DFT results

PET-OMAD-S (machine-learned potential) run on YCd4SbO4 in P4/mmm, at 5 GPa finished: mean atomic volume = 16.7 Å3/atom
DFT-PBE run on SnPb5O6, 2D sheet (remark: doubtful) finished: ionization energy = 4.14 eV